DFT results

hybrid DFT (HSE06) run on antimony diffusing across Si³⁺–O–Si⁴⁺ bridge 28 (∠Si–O–Si = 163°) at a rough SiO2/Si(001) interface strained by +5.0% finished: defect formation energy E_form, taking the atom in crystalline silicon as the reference = 4.37 eV, E_mig = 0.226 eV
LDA (CP2K, on a learned potential's structure) run on (10-11) ruthenium grain boundary with oxygen atoms occupying interstices 1 and 2 finished: RA = 1.501 fΩ m²
PET-MAD (a learned potential) run on a Σ5(310) grain boundary in Mo with O in hole 2 and S for its tight atom finished: E_seg per defect = -2.36 eV, GB excess volume = 1.11 Å
PET-MAD (a learned potential) run on Σ9(114) grain boundary in Cu with substitutional S at the tight site finished: E_seg per defect = 0.261 eV, grain boundary energy (GBE) = 0.839 J/m2, GB excess volume = 0.877 Å
PET-MAD (a learned potential) run on oxygen adsorbed on W(110) after dosing 100 L O2 at 300 K finished: adsorption energy of the last-adsorbed oxygen atoms = -4.42 eV, average E_ads of O = -4.78 eV
PET-MAD (a learned potential) run on Σ11(113) GB in Ir with substitutional Cl at the compressed site (3× supercell) finished: E_seg per defect = -0.0747 eV, GB excess volume = 0.584 Å
r²SCAN (VASP, relaxed) run on sample 17 of Si0.5Ge0.5 contacted by amorphous Ti0.50(Si,Ge)0.50 with the Si atom at site 1 of plane 4 (adjacent to 2 Ge and 2 Si) replaced by Al finished: energy of segregation from the bulk = -0.283 eV, electron barrier height shift = 0.841 eV, dopant-induced volume change ΔV = -0.000431 Å³
HSE06 + spin-orbit coupling run on silicon contacted by amorphous Co0.50Si0.50 (sample 2) with P in place of Si at site 3 of plane 3 (4 neighboring Si atoms) finished: energy of segregation from the bulk = -0.814 eV, electron barrier height shift = -0.747 eV